First-principles data

crystal, space group, case, theory, remark, result
monoclinic Rb8I4Br3, "C2/m, No. 12", -, r2SCAN+rVV10, -, hole mass (along b) 3.2 m_e; hole mass (normal to the ab plane) 3.2 m_e; hole mass (along a) 5.5 m_e
Ba6Co2ON6, R-3, -, r2SCAN with spin–orbit coupling, -, "orbital moments (spins along [1 0.14 −0.76], Ba) -0.002 μB; orbital moments (spins along [1 0.14 −0.76], Co) -0.003 μB; orbital moments (spins along [1 0.14 −0.76], N) 0.009 μB; orbital moments (spins along [0.73 1 0.09], Ba) 0.000 μB; orbital moments (spins along [0.73 1 0.09], Co) 0.039 μB; orbital moments (spins along [0.73 1 0.09], N) 0.000 μB"
N2H9InP2O8, Fdd2, holes, HSE06 with spin–orbit coupling, "The holes are so heavy that they may hop rather than move in bands, which the calculation assumes", highest power factor over relaxation time (900 K) 8.9 ×10¹⁰ W/(m K² s)
tetragonal intermetallic Fe2Pt9Ga, "P4/mmm, No. 123", -, r2SCAN with spin–orbit coupling, -, magnetic anisotropy constant 0.33 MJ/m³; magnetic anisotropy energy 0.18 meV per magnetic atom
tetragonal calcium gold fluoride CaAu2F8, "I422, No. 97", -, r²SCAN, -, "rms displacement at 298 K (Ca, c) 0.097 Å; rms displacement at 298 K (Ca, perpendicular to c) 0.109 Å; rms displacement at 298 K (Au, c) 0.106 Å; rms displacement at 298 K (Au, perpendicular to c) 0.096 Å; rms displacement at 298 K (F, c) 0.134 Å; rms displacement at 298 K (F, perpendicular to c) 0.132 Å"
P4mm BaTiO3(100) on I-4 ZnAl2Se4(100), -, -, r2SCAN+rVV10 with HSE06 band edges, -, valence offset (film less substrate) 0.66 eV; conduction offset (film less substrate) 0.72 eV
BiSb3Te6, R-3m, -, r2SCAN with spin–orbit coupling, "The undoped crystal's own electrons and holes change the coefficient by 10 μV/K or more up to 10¹⁸ per cm³ at 300 K, up to 10¹⁹ at 600 K and up to 10²⁰ at 900 K, and the second set's often at heavier doping and lower temperature too. Those values hang on the gap, and on giving electrons and holes the same relaxation time. r2SCAN usually makes a gap too narrow. HSE06 gives these bands a gap of 0.14 eV", "undoped conductivity over relaxation time (c, 600 K) 1.2 ×10¹⁸ per Ω m s"
LiHSeO3, P212121, -, r²SCAN, -, rms displacement along one axis at 298 K (Li) 0.138 Å; rms displacement along one axis at 298 K (H) 0.177 Å; rms displacement along one axis at 298 K (Se) 0.120 Å; rms displacement along one axis at 298 K (O) 0.149 Å
RbH2PO2, Pnma, Cl on O's site, r2SCAN with HSE06 band edges, further charges may be stable, transition level above valence band (+1/-1) 3.60 eV; transition level below conduction band (+1/-1) 3.18 eV
orthorhombic BaV2O6·H2O, "P2_12_12_1, No. 19", with r2SCAN cell and atomic positions, G₀W₀@HSE06, -, calculated band gap 5.73 eV
Sr6TiO8, Fm-3m, Ti on Sr's site, DD-RSH-CAM, further charges may be stable, transition level below conduction band (+2/+1) 1.72 eV
rhombohedral Y2Fe17, R-3m, -, r2SCAN with spin–orbit coupling, -, "orbital moments (spins along c, Y) -0.009 μB; orbital moments (spins along a, Y) -0.007 μB"
F-43m CdS(100) on Pa-3 PtAs2(100), -, -, r2SCAN+rVV10 with HSE06 band edges, -, valence offset (film less substrate) -1.54 eV; conduction offset (film less substrate) -0.07 eV
trigonal CaGeIrO6, "P-31c, No. 163", -, r²SCAN, -, "sizes of spin moments (with spin-orbit coupling, Ir) 1.00 μB; sizes of spin moments (with spin-orbit coupling, O) 0.16 μB"
TiIrGa5, P4/mmm, 193Ir Mössbauer spectrum, r²SCAN, -, quadrupole splitting (Ir) 0.99 mm/s; field gradient Vzz (Ir) 6.43 ×10²¹ V/m²; field gradient's asymmetry (Ir) 0.00
monoclinic calcium vanadium oxide CaV3O5, "P2_1/m, No. 11", -, r2SCAN+U shifted to the HSE06 gap, -, direct absorption at 589 nm 15 per μm
monoclinic rubidium copper gold bromide Rb2Cu2AuBr6, "C2/m, No. 12", 197Au Mössbauer spectrum, r2SCAN+rVV10, -, quadrupole splitting (Au) 1.93 mm/s; field gradient Vzz (Au) 18.2 ×10²¹ V/m²; field gradient's asymmetry (Au) 0.02
rhombohedral intermetallic CaPdAu2Ga4, "R-3m, No. 166", 197Au Mössbauer spectrum, r²SCAN, -, quadrupole splitting (Au) 2.75 mm/s; field gradient Vzz (Au) 25.9 ×10²¹ V/m²; field gradient's asymmetry (Au) 0.00
Na3IrO4, Cmmm, 193Ir Mössbauer spectrum, r²SCAN, -, quadrupole splitting (Ir) -2.77 mm/s; field gradient Vzz (Ir) -17.5 ×10²¹ V/m²; field gradient's asymmetry (Ir) 0.40
tetragonal calcium manganese cobalt phosphide CaMnCoP2, "I-4m2, No. 119", -, r²SCAN, -, Curie temperature 559 K; spin wave stiffness 521 meV Å²; exchange stiffness 4.8 pJ/m
rhombohedral strontium silver fluoride SrAg6F8, "R-3, No. 148", -, r2SCAN with spin–orbit coupling, "The undoped crystal's own electrons and holes change the coefficient by 10 μV/K or more up to 10¹⁸ per cm³ at 600 K and up to 10¹⁹ at 900 K, and the second set's often at heavier doping and lower temperature too. Those values, of which some even have their sign reversed, hang on the gap, and on giving electrons and holes the same relaxation time. r2SCAN usually makes a gap too narrow. HSE06 gives these bands a gap of 2.39 eV; The holes are so heavy that they may hop rather than move in bands, which the calculation assumes", undoped Seebeck coefficient with scattering by density of states (600 K) -889 μV/K
tetragonal intermetallic Mn2PdAu9, "P4/mmm, No. 123", -, r2SCAN with spin–orbit coupling, -, "orbital moments (spins along c, Mn) -0.003 μB; orbital moments (spins along a, Mn) 0.003 μB"
cubic strontium erbium rhenium oxide Sr2ErReO6, "Fm-3m, No. 225", -, r²SCAN, -, Curie Weiss temperature without 4f moments 187 K
tetragonal intermetallic LaNiAuAl2, "P4/nmm, No. 129", -, r²SCAN, -, field gradient Vzz (Au) 5.21 ×10²¹ V/m²; field gradient's asymmetry (Au) 0.00; quadrupole coupling size (Au) 69.0 MHz; highest NQR line (Au) 34.5 MHz
hexagonal strontium iridium silicide Sr2Ir12Si7, "P-6, No. 174", -, r²SCAN, -, universal anisotropy index 0.63
orthorhombic SrMnOS, "Cmc2_1, No. 36", -, r2SCAN with spin–orbit coupling, -, "orbital moments (spins along [3 −2 0], Mn) 0.003 μB; orbital moments (spins along c, Mn) 0.004 μB"
cubic intermetallic MnCu4Au, "F-43m, No. 216", -, r2SCAN with spin–orbit coupling, -, "orbital moments (spins along c, Mn) 0.005 μB; orbital moments (spins along c, Au) 0.018 μB; orbital moments (spins along a, Mn) 0.006 μB"
orthorhombic cadmium germanium nitride, "Pna2_1, No. 33", -, GW (G₀W₀@r2SCAN), -, calculated band gap 2.39 eV
monoclinic SrNb2O6(010)/cubic PbTe(110) junction, -, -, r2SCAN+rVV10 with HSE06 band edges, this method missed its lab check, conduction offset (film less substrate) 0.84 eV
tetragonal intermetallic Zr2AuGa2, "P4/mbm, No. 127", -, r²SCAN, -, field gradient Vzz (Au) -6.30 ×10²¹ V/m²; field gradient's asymmetry (Au) 0.00
stannite-type Cu2HgSiTe4, -, Si on the Cu site (Si_{Cu}), HSE06, -, transition level above valence band (+3/+1) 0.15 eV; transition level below conduction band (+3/+1) 0.75 eV; transition level below conduction band (+1/-1) 0.22 eV
hexagonal Sr3Ta6Si4O26, "P-62m, No. 189", "substitutional W on the Ta site (W_{Ta}), in the growth limit that most favours this defect", r2SCAN with HSE06 band edges, further charges may be stable, formation energy with Fermi level at valence band top (charge +1) -3.30 eV; formation energy with Fermi level at valence band top (charge -1) 4.95 eV